First-principles data

Crystal	System	Theory	Remark	Result
amorphous In-Ga-Zn oxide (In:Ga:Zn = 1:1:2)	O atom (bonded to 1 Ga and 2 Zn; 3.35 Å from the defect) at interstitial H (charge -1; as H on metal; nearest metals Zn at 1.5 Å, In at 2.0 Å, In at 3.3 Å, Zn at 3.6 Å and In at 3.7 Å)	LAK on r2SCAN geometries	such values missed their lab check; a learned potential made the glass; usually not the lowest form at this charge; includes a lasting rearrangement of the glass	C_Q (e²qQ/h) of ¹⁷O 6.16 MHz
Ti(NH$_3$)F$_4$(a) → TiF$_4$(a) + NH$_3$(a), TiN(100), N/Ti termination	-	r2SCAN+rVV10//rev-vdW-DF2	the same calculation in rev-vdW-DF2 missed its lab check	activation energy from the adsorbed reactant 1.32 eV
arsenic–technetium neutral-atom pair in isolation	lowest-energy state found, with respect to the isolated atoms	scalar-relativistic r2SCAN	not checked against measurements; r2SCAN's free Tc atom has a configuration that isn't the lowest in CCSD(T)	pair interaction energy at an interatomic distance of 1 Å 160.9 eV; pair interaction energy at an interatomic distance of 1.1 Å 102.5 eV; pair interaction energy at an interatomic distance of 1.2 Å 64.87 eV; pair interaction energy at an interatomic distance of 1.3 Å 40.75 eV; pair interaction energy at an interatomic distance of 1.4 Å 24.55 eV; pair interaction energy at an interatomic distance of 1.5 Å 14.06 eV
adsorbate-free Mo(110)	surface Mo atom (bonded to H and 10 Mo, and to Si of the adsorbate; level with the adsorbate-free surface's top heavy atom; one of 2 alike) beside reacted SiH2 (split into SiH (on Mo) and H (on Mo)), areal coverage of 0.89 per square nanometer	r2SCAN on r2SCAN+rVV10 geometries	other products may be lower	Q$_{Bader}$ of Mo (ground state) 0.13 e; Bader charge of Mo with the core hole (hole charge included) -0.35 e; spread of the Mo 3d5/2 initial-state shifts across like atoms (highest minus lowest) 0.25 eV